Computed values

formula & case & method & remark & ground-state charge state [e] \\
\hline
Co interstitial in a-TiSi$_{2}$O$_{6}$ & E$_{F}$ − E$_{VBM}$ = E$_{g}$/2 & DD-PBE0 on r2SCAN geometries & not checked against measurements; a learned potential made the glass & 2 \\